Calculated properties

* InGaZnO4 in a low-density amorphous state at 5.53 g/cm³, O atom (bonded to 2 In and 2 Zn; 3.35 Å from the defect) at an O vacancy holding one H (charge +1; as H on metal; the missing O was bonded to 3 In and 1 Ga; nearest metals Ga at 1.9 Å, In at 2.2 Å, In at 2.4 Å, In at 2.6 Å and Zn at 3.3 Å): r2SCAN (remark: not checked against measurements; a learned potential made the glass; includes a lasting rearrangement of the glass; without the cell's charged background, about 0.2 eV higher per unit of positive charge; with the core hole its sign may differ) initial-state O 1s core-level binding energy shift relative to the O average in the defect-free film -0.27 eV, initial-state chemical shift of the O 1s XPS binding energy from the same atom's defect-free value 0.08 eV